First-principles data

With r2SCAN, we obtain for the tetragonal Sc<sub>5</sub>ZrZn<sub>4</sub> (0 0 1) surface (P4/mmm) (terminated by Sc over Zn, Sc, Zn and Sc) a work function of 3.28 eV. With r2SCAN, we obtain for the hexagonal Mn<sub>3</sub>Sn<sub>2</sub>Ge (10-10) surface (P6/mmm) (terminated by MnGe over Sn) a work function of 4.28 eV. Calculations on the tetragonal Sc<sub>4</sub>Pt<sub>5</sub>In (1 0 1) surface (P4/mmm) (terminated by half a plane of ScPt over ScPt, ScPt and ScPt) with r2SCAN yield a work function of 3.68 eV. Calculations on the hexagonal EuAuSb (10-12) surface (P6<sub>3</sub>/mmc) (terminated by AuSb over 2 Eu) with r2SCAN+rVV10 yield a work function of 3.85 eV. Calculations on the tetragonal ZrIn<sub>3</sub> (1 0 1) surface (I4/mmm) (terminated by In over In and Zr) with r2SCAN yield a work function of 4.08 eV. With r2SCAN, we obtain for the monoclinic Y<sub>6</sub>S<sub>5</sub> (0 0 1) surface (C2/m) (terminated by 3 Y over 3 S) a work function of 3.82 eV. Calculations on the cubic HfTaCr<sub>4</sub> (1 0 0) surface (F-43m) (terminated by 2 Cr over Ta) with r2SCAN yield a work function of 3.99 eV. Calculations on the tetragonal Nb<sub>4</sub>CuSi (0 0 1) surface (P4/mcc) (terminated by Si (out of CuSi) over 4 Nb) with r2SCAN yield a work function of 4.45 eV.